Calculated properties

DFT-PBEsol run on LaSiN2H in Pca21, (010) surface finished: surface energy = 1.32 J/m2
DFT (r2SCAN) run on rhombohedral Hf4CN3 in R-3m, (10-14) facet finished: surface energy = 1.95 J/m2
DFT (r2SCAN) run on orthorhombic Ta3O7F in Cmmm finished: volume = 12.1 Å³/atom
TASK run on monoclinic LaSeS in P2_1/c finished: theoretical band gap = 0.52 eV